rutile TiO2:Ga (3 Ga_Ti + 1 Ga_i per 16 f.u.), most stable configuration found, cell and ions fully relaxed, P1 symmetry, ideal rutile axes (a ≤ b) | PBEsol on r²SCAN+rVV10 geometries (remark: not checked against measurements; the rutile cell can't hold a distortion that may lower it) | mean Born effective charge of O along a -2.60 e | mean Born effective charge of O along b -2.58 e | mean Born effective charge of O along c -3.20 e
anatase TiO2 with 1 Si for Ti in 8 formula units, stress-free, space group P-42m, the ideal anatase cell's axes a ≤ b | PBEsol on r²SCAN+rVV10 geometries (remark: not checked against measurements) | mean Born effective charge of O along a -3.04 e | mean Born effective charge of O along b -3.04 e | mean Born effective charge of O along c -2.71 e
V/N co-substituted rutile TiO2 (2 Ti-site V and 2 O-site N per 8 f.u.), most stable configuration found, cell and ions fully relaxed, P1 symmetry, ideal rutile axes (a ≤ b) | PBEsol on r²SCAN+rVV10 geometries (remark: not checked against measurements) | mean Born effective charge of O along a -3.04 e | mean Born effective charge of O along b -3.02 e | mean Born effective charge of O along c -3.49 e | mean Born effective charge of N along a -2.54 e | mean Born effective charge of N along b -2.34 e | mean Born effective charge of N along c -3.23 e
perovskite SrTiO3:Mg,La (1 Mg_Ti + 2 La_Sr per 4 f.u.), zero-stress geometry in P1, lowest-energy atomic arrangement found, axes chosen so that apc ≤ bpc ≤ cpc | PBEsol on r²SCAN+rVV10 geometries (remark: not checked against measurements) | mean Born effective charge of O along a -2.85 e | mean Born effective charge of O along b -2.80 e | mean Born effective charge of O along c -2.91 e
Sr5Ti4O13 member of the Ruddlesden-Popper homologous series, (001) film clamped to the lattice of SrVO3, space group Ccce, the ideal Ruddlesden-Popper cell's axes a ≤ b | PBEsol on r²SCAN+rVV10 geometries (remark: not checked against measurements) | mean Born effective charge of O along a -3.21 e | mean Born effective charge of O along b -3.21 e | mean Born effective charge of O along c -2.91 e
Ruddlesden-Popper Sr3Ti2O7, (001) film clamped to the lattice of SrRuO3, space group I4/mmm, the ideal Ruddlesden-Popper cell's axes a ≤ b | PBEsol on r²SCAN+rVV10 geometries (remark: not checked against measurements) | mean Born effective charge of O along a -3.05 e | mean Born effective charge of O along b -3.05 e | mean Born effective charge of O along c -2.84 e
rutile cell of 8 TiO2 formula units in which tellurium replaces 4 of the titanium atoms, one special quasirandom structure, relaxed to zero stress, P1, a ≤ b in the ideal rutile setting | PBEsol on r²SCAN+rVV10 geometries (remark: not checked against measurements; functionals give different forms of the rutile cell) | mean Born effective charge of O along a -2.69 e | mean Born effective charge of O along b -2.67 e | mean Born effective charge of O along c -2.98 e
In-doped rutile TiO2 with 2 In replacing Ti and 2 interstitial H per 8 formula units, lowest arrangement found, stress-free, space group Ima2, the ideal rutile cell's axes a ≤ b | PBEsol on r²SCAN+rVV10 geometries (remark: not checked against measurements) | mean Born effective charge of O along a -2.66 e | mean Born effective charge of O along b -2.66 e | mean Born effective charge of O along c -2.92 e | mean Born effective charge of H along a 0.54 e | mean Born effective charge of H along b 0.54 e | mean Born effective charge of H along c 0.41 e
anatase TiO2:Be,F (1 Be replacing Ti, 2 F replacing O, 8-formula-unit cell), stress-free P1 structure, lowest-energy arrangement identified, parent anatase axes, a ≤ b | PBEsol on r²SCAN+rVV10 geometries (remark: not checked against measurements) | mean Born effective charge of O along a -3.07 e | mean Born effective charge of O along b -2.70 e | mean Born effective charge of O along c -2.66 e | mean Born effective charge of F along a -1.47 e | mean Born effective charge of F along b -2.23 e | mean Born effective charge of F along c -1.35 e
Ruddlesden-Popper Sr2TiO4, stress-free, space group I4/mmm, the ideal Ruddlesden-Popper cell's axes a ≤ b | PBEsol on r²SCAN+rVV10 geometries (remark: not checked against measurements) | mean Born effective charge of O along a -2.95 e | mean Born effective charge of O along b -2.95 e | mean Born effective charge of O along c -2.64 e
Ruddlesden-Popper Sr3Hf2O7, (001) film at +2% biaxial strain, space group Cmc21, the ideal Ruddlesden-Popper cell's axes a ≤ b | PBEsol on r²SCAN+rVV10 geometries (remark: not checked against measurements) | mean Born effective charge of O along a -2.64 e | mean Born effective charge of O along b -2.64 e | mean Born effective charge of O along c -2.62 e
Ruddlesden-Popper phase Sr2TiO4 with 2 K-for-Sr and 2 Ta-for-Ti substitutions per 4 formula units, lowest arrangement found, stress-free, space group P4mm, the ideal Ruddlesden-Popper cell's axes a ≤ b | PBEsol on r²SCAN+rVV10 geometries (remark: not checked against measurements) | mean Born effective charge of O along a -2.86 e | mean Born effective charge of O along b -2.86 e | mean Born effective charge of O along c -2.49 e